Calculated properties

With revPBE, we obtain for rock-salt HfN in Fm-3m a density of states within about 0.2 eV of the Fermi energy of 0.316 states/eV per atom and a mean magnitude of the group velocity on the Fermi surface of 10.52 10⁵ m/s.